PSr (Immm), keeping the SrAs lattice by DFT-r2SCAN -> lowest optical-branch frequency at the BZ center (negative for an imaginary mode) 104.8 cm-1
CdGaSbTe (R3m) by optB88-vdW -> lowest optical-branch frequency at the BZ center (negative for an imaginary mode) 29.50 cm-1